r2SCAN predicts that a free-standing (100) nanofilm (thickness 1.07 nm) of Cu (copper) (Fm-3m) (slab of 6 atomic layers, ordered Cl adlayer (7.8 atoms/nm²) on the top surface, 300 K, transport along [011], projected onto atomic spheres) has a share of the ballistic conductance (on the adsorbed Cl) of 2.0 %, a share of the ballistic conductance (layer 1 from the top) of 12.8 %, a share of the ballistic conductance (layer 2 from the top) of 16.0 %, a share of the ballistic conductance (layer 3 from the top) of 19.4 %, a share of the ballistic conductance (layer 4 from the top) of 17.4 % and a share of the ballistic conductance (layer 5 from the top) of 16.8 %.
LAK on r2SCAN geometries gives an O atom (bonded to 1 In, 2 Ga and 2 Zn; to 1 In, 1 Ga and 2 Zn without the defect; 2.32 Å from the defect) at an O vacancy (charge +2; the missing O was bonded to 2 Ga and 1 Zn; nearest metals Ga at 2.0 Å, Zn at 2.2 Å, Ga at 2.2 Å, Ga at 2.9 Å and Ga at 2.9 Å) in amorphous InGaZnO_x (In/Ga/Zn molar ratio 1/3/2) (remark: such values missed their lab check; a learned potential made the glass) a quadrupole coupling C_Q of ¹⁷O of -1.07 MHz.
r2SCAN gives an O atom (bonded to 1 In and 2 Ga; to 3 Ga without the defect; 1.50 Å from the defect) at an O vacancy (charge +2; the missing O was bonded to 1 In and 2 Ga; nearest metals Ga at 1.7 Å, Ga at 1.8 Å, In at 2.1 Å, Ga at 2.9 Å and Ga at 3.2 Å) in amorphous indium-gallium oxide (1:1 In:Ga) (remark: not checked against measurements; a learned potential made the glass; includes a lasting rearrangement of the glass; without the cell's charged background, about 0.2 eV higher per unit of positive charge; with the core hole its sign may differ) an initial-state O 1s binding-energy shift (relative to its element's mean in the defect-free film) of 0.15 eV and an initial-state O 1s binding-energy shift (relative to the same atom without the defect) of -0.22 eV.
r2SCAN+rVV10 predicts that Se on S's site in stibnite Sb2S3 (Pnma) (on the 4c site with 3 Sb neighbours at a mean 2.75 Å) (remark: this charge state isn't settled) has a distance from the Se atom to its nearest neighbour, S (charge +2) of 2.28 Å, a displacement of the Se atom from the lattice site (charge +2) of 0.48 Å, a distance from the Se atom to its nearest neighbour, Sb (charge -2) of 2.68 Å and a displacement of the Se atom from the lattice site (charge -2) of 0.08 Å.